We ran HSE06 on interstitial hydrogen near the interface between amorphous ZrO2 and the underlying amorphous Al2O3 (2.7 Å from interface 1 in a-Al2O3, bonded to 1 O for q = +1 and to 1 Al for q = -1) (remark: one site in one model; this method missed its lab check) and found that its transition level above valence band of amorphous ZrO2 (+1/-1) is 4.13 eV, its transition level below conduction band of amorphous ZrO2 (+1/-1) is 0.93 eV, its transition level above valence band of amorphous Al2O3 (+1/-1) is 4.09 eV and its transition level below conduction band of amorphous Al2O3 (+1/-1) is 1.35 eV.